## Si on Hf's site near the interface of monoclinic HfO2(001) on amorphous SiO2, site bonded to 7 O atoms, 0.4 Å on the monoclinic HfO2 side of interface 2
DFT (r2SCAN) results
remark: one site in one model; one charge is only metastable; includes a wider rearrangement of the stack; the same calculation in HSE06 missed its lab check
CTL (0/-1) relative to the m-HfO2 VBM: 4.68 eV